1. AlIn3 intermetallic [Pm-3m]: PET-OMAD-S (machine-learned potential) (remark: doubtful: the cell and its end members may not have kept one structure) ΔE_mix vs. Fm-3m Al and Fm-3m In 110.9 meV per atom